First-principles data

At the DFT (PBEsol) level, the (001) facet of Ni2AuSn [Cmcm, orthorhombic] (t_film = 6.4 Å) shows a vacuum work function of 4.78 eV.